First-principles data

| Formula | Space group | System | Method | Remark | Result | experimental value |
|---|---|---|---|---|---|---|
| ZrCoNiSi2 | I-4m2 | -2% uniaxial strain along [001] | DFT-PBEsol | - | DOS within ~0.2 eV of E_F 0.668 states/eV per atom; spin polarization ratio near the Fermi energy 3.75 %; largest on-site spin moment 0.442 Bohr magnetons; strain-induced change in total energy 3.166 meV per atom; uniaxial normal stress (compression negative) -4.023 GPa | - |
| La2AgF8 | C2/m | - | mBEEF | doubtful: it includes the strain energy of another functional's geometry | enthalpy of formation -3.53 eV/atom | - |
| RbCdAlBr6 | P312 | - | PET-OMAD-S (machine-learned potential) | - | c44 6.40 GPa; Poisson's ratio (Voigt–Reuss–Hill average) 0.305; longitudinal wave speed c_L in a polycrystal 2.563 km/s; aggregate shear-wave velocity V_S 1.358 km/s; Debye temperature from elastic constants 139.5 K | - |
| Cs4AgI3 | Cmmm | at 4 GPa | DFT-PBEsol | - | volume per atom 41.5 Å^3/atom | - |
| Cd2Zn3Se3Te2 | R3m | -1% biaxial strain in the (11-20) plane | Stillinger-Weber (force field) | without LO-TO splitting | highest-frequency Γ mode without LO–TO splitting 317 1/cm | - |
| PtNi5 | P-6m2 | +0.75% biaxial strain in the (0001) plane | HSEsol | - | DOS within ~0.2 eV of E_F 0.402 states/eV per atom; spin polarization ratio near the Fermi energy -37.62 %; largest on-site spin moment 1.278 Bohr magnetons | - |
| YCuOS | R-3m | - | DFT-PBEsol | without LO-TO splitting | highest-frequency Γ mode without LO–TO splitting 462 1/cm | - |
| KNaAg2C4N4 | P2/m | - | PBE0 | - | wavenumber of the lowest-lying optical phonon at the Brillouin zone centre (negative if imaginary) 23.73 1/cm | - |
| CaZn2TeO6 | R3 | - | DFT-r2SCAN | - | electron band mass 0.34 mₑ | - |
| Zn2Cd3SeS4 | Cm | - | DFT-PBEsol | - | wavenumber of the lowest-lying optical phonon at the Brillouin zone centre (negative if imaginary) 45.99 1/cm | - |
| RbPBr6 | C2/m | on the lattice of RbPCl6 | HSE12 | doubtful | computed smallest valence-to-conduction band gap at the same k-point 2.004 eV | - |
| Sn2Pt2S7Te | Cm | +5.4% shear strain between [001] and [010] | DFT-r2SCAN | - | computed band-gap energy 0.61 eV | - |
| Ru2CuAl3 | P3m1 | - | DFT-PBEsol | - | electrical resistivity at 300 K 48.5 uOhm cm | - |
| 33R-SiC | - | -1% biaxial strain in the (11-20) plane | GFN1-xTB (tight binding) | - | computed band-gap energy 2.20 eV | unstrained SiC (33R, R3m): band gap 3.0 eV |
| MgHf4InN2 | P-6m2 | - | DFT-r2SCAN | - | volume per atom 17.0 Å^3/atom | - |
| Ag2ZrCl6 | R-3 | - | DFT-r2SCAN | - | static k value 12.3 | - |
| MgCu3B | Amm2 | - | DFT-HSE06 | - | DOS within ~0.2 eV of E_F 0.271 states/eV per atom | - |
| ZrTiHfN3 | Imm2 | - | AM05 | - | DOS within ~0.2 eV of E_F 0.378 states/eV per atom | - |
| Mg2CdZn3Te6 | P3m1 | - | DFT-r2SCAN | - | electron band mass 0.15 mₑ | - |
| LaPdIn2Si | Imm2 | - | PET-OMat-S (machine-learned potential) | - | wavenumber of the lowest-lying optical phonon at the Brillouin zone centre (negative if imaginary) 35.71 1/cm | - |
| AuGaSe2 | R-3m | - | DFT-r2SCAN | - | enthalpy of formation -0.34 eV/atom | - |
| Pt3Cu2Ge | Cmmm | - | DFT-PBEsol | - | crystal density 15.85 g cm⁻³; nearest-neighbor distance averaged over all atoms 2.609 Å; a-axis lattice constant 3.970 Å; unit-cell parameter b 11.73 Å; c-axis length 3.531 Å; mean Pt-site bond distance (CN = 12) 2.693 Å | - |
| Mg3BeP2O | P4/mmm | - | DFT-HSE06 | - | enthalpy of formation -0.88 eV/atom | - |
| LaPtC2 | Amm2 | - | BEEF-vdW | doubtful: it includes the strain energy of another functional's geometry | enthalpy of formation -0.30 eV/atom | - |